* Sr2Pb5O12 in C2/m: r2SCAN+rVV10 heat of formation -1.4 eV/atom
* NaNbN2 in I-42d: r²SCAN heat of formation -1.0 eV/atom
* ErPt2Si2(101) surface in I4/mmm: r²SCAN work function 3.9 eV
* BaScPb in I4/mmm: r2SCAN+rVV10 heat of formation -0.6 eV/atom
* PbZr3Si4O16 in P-4m2: HSE calculated band-gap energy 3.4 eV
* AcWN3 in R3c: r²SCAN ρ 11.07 g/cm^3, ΔE vs. competing phases -80 meV/atom, E_coh per atom 6.37 eV/atom
* NaLuO2 in R-3m: r²SCAN V/N 13 A^3/atom
* NaInO2 in R-3m: HSE calculated band-gap energy 3.6 eV; vs measured: band gap 3.9 eV (powder)
* Ba2CdF6 in Immm: r²SCAN net magnetic moment μ 0.0 μB per atom
* ZrTe(10-11) surface in P-6m2: GGA-PBE surface energy σ 1.0 J/m²
* WSe2:Nb ([Nb] = 10^20.4 cm⁻³, growth temperature 1000 °C, anion share 0.7): VASP (PBEsol with hybrid band edges) (remark: in holes, at the solubility limit) doping limit in cm⁻³ (log10) 20.78
* ThNi2Sn2 in P4/nmm, (112) surface: RPBE Ead of C using RPBE 1.79 eV